Computed values

LAK on r2SCAN geometries predicts that an In atom (bonded to 6 O; to 5 O without the defect; 3.92 Å from the defect) at an O vacancy holding two H (charge 0; as two H on metals; the missing O was bonded to 1 In and 2 Zn; nearest metals Zn at 1.9 Å, In at 2.1 Å, Zn at 2.1 Å, Zn at 2.8 Å and Zn at 3.0 Å) in amorphous In-Ga-Zn oxide (In:Ga:Zn = 5:1:6) (remark: such values missed their lab check, which had only other elements; a learned potential made the glass; includes a lasting rearrangement of the glass) has a C_Q(¹¹⁵In) of -303 MHz. r2SCAN meta-GGA predicts that an In atom (bonded to 6 O; 3.20 Å from the defect) at an O vacancy with one H 2.9 Å away (charge -1; as H on metal; the missing O was bonded to 4 Zn; the metals nearest to the vacant site are Zn at 1.5 Å, Zn at 1.6 Å, Zn at 1.8 Å, Zn at 2.3 Å and Zn at 3.2 Å) in amorphous In-Zn oxide (In:Zn = 1:2) (remark: such values missed their lab check, which had only other elements; a learned potential made the glass; it may ionize in a larger cell; metals trap two of the electrons, and in HSE06 such forms are almost never as stable as charge +1) has a C_Q(¹¹⁵In) of 152 MHz and an EFG asymmetry parameter η of 0.41. r2SCAN meta-GGA gives an In atom (neighbours O at 2.05, 2.11, 2.11, 2.22 and 2.26 Å; nearest metal Ga at 2.91 Å; 2.28 Å from the defect) at an O vacancy (charge +2; the missing O was bonded to 1 In and 2 Ga; nearest metals In at 2.3 Å, Ga at 2.3 Å, Ga at 2.4 Å, In at 2.9 Å and In at 3.4 Å) in amorphous InGaZnO_x (In/Ga/Zn molar ratio 3/2/1) (remark: such values missed their lab check, which had only other elements; a learned potential made the glass; includes a lasting rearrangement of the glass; the sign means little, as η is near 1) a C_Q(¹¹⁵In) of -260 MHz and an EFG asymmetry parameter η of 0.98. HSE06 on r2SCAN geometries gives an In atom (bonded to 6 O; 3.11 Å from the defect) at interstitial H (charge -1; as a hydroxyl; nearest metals In at 2.3 Å, In at 2.6 Å, In at 2.7 Å, In at 2.9 Å and In at 3.0 Å) in In2O3 in the amorphous phase (remark: such values missed their lab check, which had only other elements; a learned potential made the glass; metals trap two of the electrons, and in HSE06 such forms are almost never as stable as charge +1; includes a lasting rearrangement of the glass) a C_Q(¹¹⁵In) of 163 MHz. LAK on r2SCAN geometries gives an In atom (bonded to 5 O at 2.06 to 2.17 Å) in amorphous InZnO_x (In/Zn = 1/1) (quenched sample no. 5, free of defects) (remark: such values missed their lab check, which had only other elements; a learned potential made the glass) a C_Q(¹¹⁵In) of -71 MHz. r2SCAN meta-GGA gives an In atom (bonded to 5 O; 3.31 Å from the defect) at interstitial H (charge +1; as a hydroxyl; nearest metals Ga at 2.4 Å, Ga at 2.8 Å, Ga at 2.8 Å, Zn at 2.8 Å and Ga at 2.9 Å) in amorphous InGaZnO_x (In/Ga/Zn molar ratio 1/2/1) (remark: such values missed their lab check, which had only other elements; a learned potential made the glass; includes a lasting rearrangement of the glass) a C_Q(¹¹⁵In) of -107 MHz and an EFG asymmetry parameter η of 0.39. HSE06 on r2SCAN geometries gives an In atom (with a share of the trapped electrons; neighbours O at 2.07, 2.27, 2.30 and 2.46 Å; nearest metal Zn at 2.55 Å; 1.92 Å from the defect) at an O vacancy holding one H (charge -1; as H on metal; the missing O was bonded to 2 In and 2 Zn; nearest metals Zn at 1.7 Å, In at 1.9 Å, Zn at 2.2 Å, In at 2.4 Å and Zn at 3.3 Å) in amorphous InGaZnO_x (In/Ga/Zn molar ratio 3/1/1) (remark: such values missed their lab check, which had only other elements; a learned potential made the glass; it may ionize in a larger cell; metals trap two of the electrons, and in HSE06 such forms are almost never as stable as charge +1) a C_Q(¹¹⁵In) of -483 MHz and an EFG asymmetry parameter η of 0.45. r2SCAN meta-GGA gives an In atom (bonded to 5 O; 3.38 Å from the defect) at an O vacancy holding one H (charge +1; as H on metal; the missing O was bonded to 3 In and 1 Ga; nearest metals In at 2.1 Å, Ga at 2.2 Å, In at 2.2 Å, In at 2.5 Å and In at 3.4 Å) in amorphous InGaO_x (In/Ga = 3/1) (remark: such values missed their lab check, which had only other elements; a learned potential made the glass) a C_Q(¹¹⁵In) of 289 MHz and an EFG asymmetry parameter η of 0.60. HSE06 on r2SCAN geometries predicts that an In atom (bonded to 6 O; 2.54 Å from the defect) at interstitial H (charge +1; as a hydroxyl; nearest metals In at 2.5 Å, In at 2.6 Å, In at 2.8 Å, Ga at 2.9 Å and In at 3.0 Å) in amorphous In-Ga oxide (In:Ga = 2:1) (remark: such values missed their lab check, which had only other elements; a learned potential made the glass; includes a lasting rearrangement of the glass; the sign means little, as η is near 1) has a C_Q(¹¹⁵In) of -119 MHz. HSE06 on r2SCAN geometries gives an In atom (bonded to 6 O; 3.76 Å from the defect) at interstitial H (charge +1; as a hydroxyl; nearest metals Zn at 2.4 Å, In at 2.7 Å, In at 2.8 Å, In at 3.0 Å and In at 3.5 Å) in amorphous InZnO_x (In/Zn = 5/1) (remark: such values missed their lab check, which had only other elements; a learned potential made the glass) a C_Q(¹¹⁵In) of -296 MHz. r2SCAN with semicore states predicts that an In atom (bonded to 5 O at 2.06 to 2.62 Å) in amorphous InGaZnO_x (In/Ga/Zn molar ratio 2/3/1) (quenched sample no. 3, free of defects) (remark: such values missed their lab check, which had only other elements; a learned potential made the glass) has a C_Q(¹¹⁵In) of 581 MHz. r2SCAN with semicore states predicts that an In atom (bonded to 5 O at 2.06 to 2.21 Å) in amorphous InZnO_x (In/Zn = 2/1) (quenched sample no. 7, free of defects) (remark: such values missed their lab check, which had only other elements; a learned potential made the glass; the sign means little, as η is near 1) has a C_Q(¹¹⁵In) of 84 MHz. r2SCAN with semicore states gives an In atom (bonded to 6 O at 2.06 to 2.40 Å) in amorphous In-Ga oxide (In:Ga = 1:1) (defect-free, quenched sample 8) (remark: such values missed their lab check, which had only other elements; a learned potential made the glass) a C_Q(¹¹⁵In) of -235 MHz. HSE06 on r2SCAN geometries gives an In atom (bonded to 5 O; 2.77 Å from the defect) at interstitial H (charge -1; as a hydroxyl; nearest metals Ga at 2.3 Å, In at 2.6 Å, In at 2.8 Å, In at 2.8 Å and Ga at 3.0 Å) in amorphous InGaZnO_x (In/Ga/Zn molar ratio 3/1/2) (remark: such values missed their lab check, which had only other elements; a learned potential made the glass; it may ionize in a larger cell; metals trap two of the electrons, and in HSE06 such forms are almost never as stable as charge +1) a C_Q(¹¹⁵In) of 115 MHz. LAK on r2SCAN geometries predicts that an In atom (bonded to 6 O; 2.93 Å from the defect) at an O vacancy with one H 2.3 Å away (charge -1; as H on metal; the missing O was bonded to 1 In and 2 Ga; the metals nearest to the vacant site are Ga at 1.5 Å, Zn at 1.6 Å, Zn at 2.3 Å, Ga at 2.5 Å and Ga at 3.0 Å) in InGaZnO4 in the amorphous phase (remark: such values missed their lab check, which had only other elements; a learned potential made the glass; metals trap two of the electrons, and in HSE06 such forms are almost never as stable as charge +1; the sign means little, as η is near 1) has a C_Q(¹¹⁵In) of 148 MHz. r2SCAN meta-GGA gives an In atom (bonded to 5 O; 3.16 Å from the defect) at an O vacancy holding two H (charge 0; as two H on metals; the missing O was bonded to 2 In and 1 Ga; nearest metals In at 1.8 Å, In at 2.1 Å, Ga at 2.9 Å, In at 3.2 Å and In at 3.5 Å) in amorphous InGaZnO_x (In/Ga/Zn molar ratio 10/1/1) (remark: such values missed their lab check, which had only other elements; a learned potential made the glass) a C_Q(¹¹⁵In) of -219 MHz and an EFG asymmetry parameter η of 0.55. LAK on r2SCAN geometries gives an In atom (bonded to 5 O; 3.50 Å from the defect) at an O vacancy (charge +2; the missing O was bonded to 1 Ga and 3 Zn; nearest metals Zn at 2.0 Å, Zn at 2.5 Å, Zn at 2.8 Å, Zn at 2.8 Å and Ga at 3.0 Å) in amorphous InGaZnO_x (In/Ga/Zn molar ratio 1/3/6) (remark: such values missed their lab check, which had only other elements; a learned potential made the glass; includes a lasting rearrangement of the glass; the sign means little, as η is near 1) a C_Q(¹¹⁵In) of 247 MHz. r2SCAN meta-GGA predicts that an In atom (bonded to 5 O and 1 H; to 6 O without the defect; 2.00 Å from the defect) at an O vacancy holding one H (charge -1; as H on metal; the missing O was bonded to 1 In, 1 Ga and 2 Zn; nearest metals Zn at 1.9 Å, Zn at 2.0 Å, Ga at 2.2 Å, In at 2.2 Å and Ga at 3.4 Å) in amorphous InGaZnO_x (In/Ga/Zn molar ratio 1/4/1) (remark: such values missed their lab check, which had only other elements; a learned potential made the glass; metals trap two of the electrons, and in HSE06 such forms are almost never as stable as charge +1; includes a lasting rearrangement of the glass) has a C_Q(¹¹⁵In) of 247 MHz and an EFG asymmetry parameter η of 0.84. LAK on r2SCAN geometries gives an In atom (bonded to 5 O; to 4 O without the defect; 2.66 Å from the defect) at interstitial H (charge -1; as a hydroxyl; nearest metals Zn at 2.5 Å, In at 2.7 Å, In at 2.8 Å, In at 3.0 Å and Zn at 3.1 Å) in amorphous InGaZnO_x (In/Ga/Zn molar ratio 2/1/2) (remark: such values missed their lab check, which had only other elements; a learned potential made the glass; metals trap two of the electrons, and in HSE06 such forms are almost never as stable as charge +1; includes a lasting rearrangement of the glass) a C_Q(¹¹⁵In) of 209 MHz. LAK on r2SCAN geometries predicts that an In atom (bonded to 6 O at 2.08 to 2.33 Å) in amorphous InGaO_x (In/Ga = 1/5) (quenched sample no. 5, free of defects) (remark: such values missed their lab check, which had only other elements; a learned potential made the glass) has a C_Q(¹¹⁵In) of -162 MHz. LAK on r2SCAN geometries gives an In atom (bonded to 5 O; 2.71 Å from the defect) at interstitial H (charge +1; as a hydroxyl; nearest metals Ga at 2.4 Å, In at 2.6 Å, In at 2.7 Å, In at 3.0 Å and Ga at 3.1 Å) in amorphous InGaO_x (In/Ga = 1/2) (remark: such values missed their lab check, which had only other elements; a learned potential made the glass) a C_Q(¹¹⁵In) of 196 MHz.